First-principles data

1. Ga16YLa15O48 in R32, No. 155: HSE06 formation energy per atom -2.8 eV/atom
2. Rb2SiTe5 in I4/mcm, No. 140: r2SCAN formation energy per atom -0.6 eV/atom
3. AuCuCs2Br6 in I4/mmm, No. 139: r2SCAN+rVV10 formation energy per atom -1.1 eV/atom
4. La3Te2S in P-3m1: LDA formation energy per atom -1.8 eV/atom